Simulation summary

Within r²SCAN+rVV10, a-Ta₀.₆₈Al₀.₂₅Zr₀.₀₇O₂.₂₁₅ (remark: a learned potential made the glass) is found to have a specific mass of 6.61 g/cm3.
Within r²SCAN+rVV10, amorphous Al70Mg30 oxide (remark: a learned potential made the glass) is found to have a specific mass of 3.06 g/cm3.